Calculated properties

r²SCAN+U, with independent particles predicts that copper metavanadate (#2) (gap: own, wavelength: 365, period: 100, width: 30, height: 150) has a 365 nm refractive index (RI) of the film of 2.88 and a film extinction coefficient at 365 nm of 0.73.

r²SCAN, with independent particles gives BaW2O6 (Cmcm) (gap: HSE06, wavelength: 365, period: 100, width: 30, height: 150) a 365 nm refractive index (RI) of the film of 1.73 and a film extinction coefficient at 365 nm of 0.03.

r²SCAN, with independent particles gives lutetium nickelate (#62) (gap: own, wavelength: 365, period: 100, width: 30, height: 150) a 365 nm refractive index (RI) of the film of 1.80 and a film extinction coefficient at 365 nm of 0.90.

r²SCAN, with independent particles predicts that Ga3ZnY4 (#44) (gap: HSE06, wavelength: 365, period: 100, width: 30, height: 150) has a 365 nm refractive index (RI) of the film of 2.30 and a film extinction coefficient at 365 nm of 1.50.

PBEsol, with independent particles predicts that Ta2HfN (#129) (gap: HSE06, wavelength: 365, period: 100, width: 30, height: 150) has a 365 nm refractive index (RI) of the film of 2.35 and a film extinction coefficient at 365 nm of 2.04.

r²SCAN, with independent particles predicts that niobium ditelluride (#186) (gap: HSE06, wavelength: 365, period: 100, width: 30, height: 150) has a 365 nm refractive index (RI) of the film of 3.93 and a film extinction coefficient at 365 nm of 1.86.

r²SCAN with the gap of G0W0 from r²SCAN, with independent particles predicts that ZnGaPS (R3m) (gap: G0W0, wavelength: 365, period: 100, width: 30, height: 150) has a 365 nm refractive index (RI) of the film of 3.23 and a film extinction coefficient at 365 nm of 0.11.

r²SCAN+rVV10, with independent particles gives Sc4CoTe (Pnma) (gap: HSE06, wavelength: 365, period: 100, width: 30, height: 150) a 365 nm refractive index (RI) of the film of 2.33 and a film extinction coefficient at 365 nm of 2.27.

r²SCAN, with independent particles predicts that TaSiAs (#129) (gap: HSE06, wavelength: 365, period: 100, width: 30, height: 200) has a 365 nm refractive index (RI) of the film of 3.73 and a film extinction coefficient at 365 nm of 3.03.

r²SCAN, with independent particles gives Al3Mn (#139) (gap: HSE06, wavelength: 365, period: 100, width: 30, height: 150) a 365 nm refractive index (RI) of the film of 3.35 and a film extinction coefficient at 365 nm of 3.24.